| compound | case | functional | remark | result |
|---|---|---|---|---|
| gaseous SiCl2Br2 | name: dibromodichlorosilane | B2GP-PLYP-D3(BJ)//ωB97X-D3(BJ) | not checked against measurements | adiabatic electron affinity 1.04 eV; anion vertical detachment energy 2.81 eV |
| gaseous Ru(CNMe) | name: (methyl isocyanide)ruthenium | CCSD(T)//ωB97X-D3(BJ) | not checked against measurements; spin-contaminated | adiabatic electron affinity 1.16 eV; anion vertical detachment energy 1.26 eV |
| gaseous SiH(AsH3) | name: (arsine)hydridosilicon | ωB97M-V//ωB97X-D3(BJ) | not checked against measurements; a ground state's spin is unsure | adiabatic electron affinity 0.66 eV |
| gaseous HfCp2Me2 | name: bis(cyclopentadienyl)dimethylhafnium | ωB97M-V//ωB97X-D3(BJ) | not checked against measurements; more diffuse functions might bind the anion more; the ion is at best metastable | adiabatic electron affinity -0.14 eV; anion vertical detachment energy 0.13 eV |